Ag₆AuPd (No. 187), copper replacing gold, 1 in 6
functional: HISS
density of states within about 0.4 eV of the Fermi level: 0.209 states/eV per atom

In2Bi2Se5 (P-3m1), neutral In-on-Se antisite (next to 3 Bi and 3 In), 36-atom cell, from the pure elements
functional: vdW-DF3-opt1
formation energy: 1.5 eV

Pd3Au2AgSn6 (C2/m), (100) surface, 6.6 Å film
functional: HISS
work function: 4.6 eV

ordered TlCl₀.₆Br₀.₄ (No. 12), (010) surface, 6.6 Å film
functional: DFT-HSE06
surface energy: 0.1 J/m2

S₄SnV (No. 14)
functional: OFR2
magnetic moment: 0.2 μB/atom

BaCrO4 (Cmcm), (001) surface, 15.9 Å film
functional: optB88-vdW
ionization potential: 6.8 eV

Cd₂HgSe₂Te (No. 156), (112̄0) surface, 6.6 Å film
functional: DFT-HSE06
calculated smallest direct gap: 1.986 eV

AlCoPdSc (No. 216), (110) surface, 4.3 Å film
functional: mBEEF
magnetic moment: 0.2 μB/atom

FeAuSb4 (P2/m), (110) surface, 6.3 Å film
functional: MS-PBEl
remark: doubtful: it includes the strain energy of another functional's geometry
surface energy: 0.6 J/m2

HfSe₄Te (No. 10)
functional: LAK
calculated band gap: 1.0 eV

BiO₈SbY₂ (No. 65)
functional: DFT-PBEsol
formation energy: -2.2 eV/atom

GaNbO₄ (No. 30), (010) surface, 7.0 Å film
functional: DFT-HSE06
calculated band gap: 4.8 eV